- NbFeRuIr (Pmmm): r2SCAN unscreened Drude plasma frequency ħω_p 4.67 eV, minimum unscreened ħω_p over polarizations 4.39 eV, absorptance averaged over the solar spectrum in the opaque limit 37 %, luminous transmittance of a 10 nm thick film 10 %, hyperbolic window width 0.00 eV, average imaginary part of the interband relative permittivity (800–2500 nm) 47
- La3Mg2Pd2Si4 (Immm): r2SCAN (remark: metallic, and in good metals electrons carry most of the heat) bulk modulus divided by modulus of rigidity 1.92, P-wave velocity V_P 5.15 km/s, sound velocity v_T (shear mode) 2.86 km/s, Debye-averaged speed of sound 3.18 km/s, Debye temperature T_D 338 K, κ_min 0.77 W/(m K)
- Tl2MnGeF6 (Fm-3m): r2SCAN+U electron DOS mass m_de 3.0 m_0, effective density of states for electrons at room temperature 1.3e+20 cm^-3, energy separation to the next conduction band of the same spin 0.17 eV, m_h 1.9 m_0, density-of-states mass m_d* for holes 3.6 m_0, valence-band effective DOS at room temperature 1.7e+20 cm^-3
- AgPbFeF6 (P42nm): r2SCAN+U ΔE_f -2.3 eV atom⁻¹